First-principles data

We ran r2SCAN on orthorhombic Ti₂Pd₃Al in Cmmm and found that its Pd–Al nearest-neighbor distance is 2.62 Å and its Ti–Pd nearest-neighbor distance is 2.63 Å.
When triclinic C₁₃H₈Br₂ClNO in P-1 is calculated with r²SCAN+rVV10, the H–O nearest-neighbor distance is 1.03 Å, the C–H nearest-neighbor distance is 1.08 Å, the C–N nearest-neighbor distance is 1.29 Å, the C–O nearest-neighbor distance is 1.33 Å, the closest C–C contact distance is 1.38 Å and the C–Cl nearest-neighbor distance is 1.74 Å.
When tetragonal Ni₂RuInB in P4/mmm is calculated with r2SCAN, the Ni–B nearest-neighbor distance is 1.96 Å, the Ru–B nearest-neighbor distance is 2.02 Å and the Ru–In nearest-neighbor distance is 2.77 Å.
When monoclinic C₁₄H₁₀N₂O₄W in C2/c is calculated with r²SCAN+rVV10, the H–C nearest-neighbor distance is 1.08 Å, the C–O nearest-neighbor distance is 1.16 Å, the N–C nearest-neighbor distance is 1.35 Å and the W–C nearest-neighbor distance is 1.96 Å.
We ran r2SCAN on triclinic FeRhSb₄ in P-1 and found that its Fe–Sb nearest-neighbor distance is 2.56 Å and its Rh–Sb nearest-neighbor distance is 2.61 Å.
When rhombohedral Ti₂NbMo₂ in R-3m is calculated with r2SCAN, the closest Mo–Mo contact distance is 2.60 Å, the Ti–Mo nearest-neighbor distance is 2.70 Å and the Nb–Mo nearest-neighbor distance is 2.80 Å.
When Mo2FeGaN in P4/mmm is calculated with r2SCAN, the Fe–N nearest-neighbor distance is 1.88 Å, the Mo–N nearest-neighbor distance is 2.05 Å and the Mo–Ga nearest-neighbor distance is 2.79 Å.
When tetragonal Li₂EuGeO₄ in I-42m is calculated with r2SCAN, the Ge–O nearest-neighbor distance is 1.77 Å, the Li–O nearest-neighbor distance is 2.01 Å and the Eu–O nearest-neighbor distance is 2.49 Å.
When triclinic PdSBrCl in P-1 is calculated with r²SCAN+rVV10, the S–Br nearest-neighbor distance is 2.22 Å, the Pd–S nearest-neighbor distance is 2.27 Å and the Pd–Cl nearest-neighbor distance is 2.40 Å.
We ran r²SCAN+rVV10 on PaOTeI in R3m and found that its Pa–O nearest-neighbor distance is 2.26 Å, its Pa–Te nearest-neighbor distance is 3.10 Å and its O–I nearest-neighbor distance is 3.21 Å.
When tetragonal W₃RuIr₂ in P4/mmm is calculated with r2SCAN, the W–Ru nearest-neighbor distance is 2.73 Å and the W–Ir nearest-neighbor distance is 2.75 Å.
We ran r2SCAN on cubic MgZrPd₂ in Fm-3m and found that its Mg–Pd nearest-neighbor distance is 2.82 Å and its Zr–Pd nearest-neighbor distance is 2.82 Å.